r2SCAN+rVV10 run on clean Pd(111) surface, surface Pd atom (bonded to 9 Pd, and to O of the adsorbate; 0.1 Å above the adsorbate-free surface's top heavy atom) beside intact adsorbed MeOH, adsorbed at an areal density of 0.95/nm² finished: shortest Pd–Pd bond = 2.76 Å, maximum bond distance r_max(Pd–Pd) = 2.79 Å, Pd(surface)-O(adsorbate) bond distance = 2.28 Å